Computed values

## InGeSe (R-3m)
HSE06+D3 results
computed least direct gap: 0.78 eV
computed band gap with spin-orbit coupling: 0.76 eV
density: 5.61 g/cm³
energy above competing phases: 13 meV/atom